PBEsol gives delta-molybdenum mononitride (P63mc, hexagonal) an enthalpy of formation of -0.64 eV/atom. In the lab, MoN (phase not stated) shows a formation enthalpy of -70 kJ/mol.
PBE+D3 gives InLiSe (C2/m, monoclinic) (remark: doubtful: it includes the strain energy of another functional's geometry) an enthalpy of formation of -0.56 eV/atom.
PBEsol predicts that ordered AgAuTe0.5Se0.5 (Amm2, orthorhombic) (remark: doubtful: it includes the strain energy of another functional's geometry) has an enthalpy of formation of 0.11 eV/atom.
rev-vdW-DF2 gives CuGe2TiO5 (P3m1, trigonal) an enthalpy of formation of -1.56 eV/atom.
vdW-DF-C09 gives SnCdO2 (P4mm, tetragonal) an enthalpy of formation of -1.22 eV/atom.
optB88-vdW gives ordered PbS0.5Se0.5 (Pmm2, orthorhombic) (remark: doubtful: it includes the strain energy of another functional's geometry) an enthalpy of formation of -0.65 eV/atom.
PET-MAD-S 1.6 (machine-learned potential) predicts that TiW2NbSi4 (Pmm2, orthorhombic) (remark: doubtful: it relaxed to a cell whose proportions differ from the given one's by over 8%) has an enthalpy of formation of -0.23 eV/atom.
BLYP gives Sr2RuSnO6 (I4/m) (remark: not the ground state; doubtful: it includes the strain energy of another functional's geometry) an enthalpy of formation of -2.07 eV/atom.
PBEsol gives YScAl2N4 (Cm, monoclinic) (remark: doubtful: it includes the strain energy of another functional's geometry) an enthalpy of formation of -1.47 eV/atom.
MACE-MPA-0 (machine-learned potential) gives InSbO2Se2 (Cmmm, orthorhombic) (remark: doubtful: it relaxed to a cell whose proportions differ from the given one's by over 8%) an enthalpy of formation of -0.79 eV/atom.
r²SCAN predicts that TiSiC2 (R3m) has an enthalpy of formation of -0.23 eV/atom.
LDA gives ordered In0.5Ga0.5AlO3 (R3, rhombohedral) (remark: doubtful: it includes the strain energy of another functional's geometry) an enthalpy of formation of -2.64 eV/atom.